Computed values

Formula; Symmetry; Case; Method; Remark; Result
GaIn3SSe3; #156; -; PBE+D3(BJ); -; calculated minimum direct band gap 0.441 eV
AlNaO8V3; #8; -; PBE+U; -; magnetization M 0.23 Bohr magnetons per atom
GeWO5; Amm2; -; LAK; -; calculated electronic band gap 0.00 eV
AlGaSe4Zn; #82; -; r²SCAN; without LO-TO splitting; highest-frequency Γ mode without LO–TO splitting 367 cm-1
C3Ge3Sn4; #44; -; MACE-MPA-0 (machine-learned potential); "doubtful: it relaxed to a cell whose proportions differ from the given one's by over 8%; without LO-TO splitting"; highest-frequency Γ mode without LO–TO splitting 479 cm-1
GeSi2Sn; #8; -0.5% biaxial strain in the (001) plane; GFN1-xTB (tight binding); -; "E(ε) − E(0) 0.605 meV/atom; average of the two in-plane principal stresses (tension taken as positive) -0.705 GPa"
Al4GaInN6; #156; +1.6% biaxial strain in the (11-20) plane; HSE06@PBE; -; calculated minimum direct band gap 2.376 eV
AlBAs2; R3m; -1.5% uniaxial strain along [0001]; PET-OMAD-S (machine-learned potential); -; volume per atom 18.0 A^3/atom
CrFe2Hf; #123; -2.4% uniaxial strain along [001]; PET-MAD-S 1.6 (machine-learned potential); -; volume per atom 12.8 A^3/atom
AlAsIn2P2; #156; +3% biaxial strain in the (0001) plane; HSE06@PBE; -; calculated electronic band gap 1.05 eV
CN2Nb2Ti; #156; -; r²SCAN; -; volume per atom 10.5 A^3/atom
Al3Ga4InN8; #8; +2% uniaxial strain along [001]; SevenNet-0 (machine-learned potential); -; volume per atom 11.9 A^3/atom